model native oxide of Cu: Cu2O(100), bridging OH coverage 5.6 per nm², reaction O-H* + Hf(NMe2)4 → O-Hf(NMe2)3* + HNMe2 (Hf(NMe2)4 = tetrakis(dimethylamido)hafnium) at a full inhibitor layer of 3-hexyne (bound by hexyne + H* → C6H11*; 2.8 per nm²), less one molecule per cell,, 1.43 nm² surface unit cell
functional: HSE06-D3(BJ)//r2SCAN+rVV10
remark: not checked against measurements
ETS − E(separated reactants): -0.24 eV
barrier height measured from the adsorbed state: 0.65 eV
adsorbed-product state energy with respect to the isolated reactants: -1.21 eV
ΔE, separated reactants → separated products: -1.00 eV

bare tungsten(110), reaction HfCp2Me2 → Hf(C5H5)2Me* + Me* (HfCp2Me2 = bis(cyclopentadienyl)dimethylhafnium) at a full inhibitor layer of (dimethylamino)trimethylsilane (bound by SiMe3(NMe2) → SiC5H14N* + ½ H2; 2.0 per nm²), less one molecule per cell,, 1.48 nm² supercell, gas pressure 10 Pa
functional: transition-state theory on r2SCAN+rVV10
remark: not checked against measurements; with estimated vibrations
base-10 logarithm of the per-site forward rate in s⁻¹ at 250 °C, assuming no reverse reaction: 4.1

zinc-blende BP (F-43m), Zr_B center, chemical potentials referenced to the elemental phases
functional: HSE06
remark: a hybrid suits this metal reservoir poorly; not checked against measurements
defect formation energy E^f for a mid-gap Fermi level: 4.64 eV
q minimizing the formation energy E_f(q) at EF = Eg/2 above the VBM: 1 e
E_form at the VBM (q = +1): 3.66 eV
E_form at the VBM (q = 0): 5.31 eV

Si–N bond cleavage by HF together with H3O⁺ in the silicon nitride cluster model Si(NHSiH3)2(NH2)-NHSiH3 in aqueous solution, 3 extra explicit H2O, [preassociated etchant] = 1 M, associative mechanism
functional: LC-ωPBE-D3(BJ)/SMD//B3LYP-D4
remark: this method missed its lab check; the change with temperature is unreliable; probably overstates the barrier, as another protonated group would leave first; ωB97M-V's Si-N barriers are far below those from measured etch rates
lg(k/s⁻¹) per bond from Eyring theory at 80 °C and c(preassociated etchant) = 1 mol/L: 7.8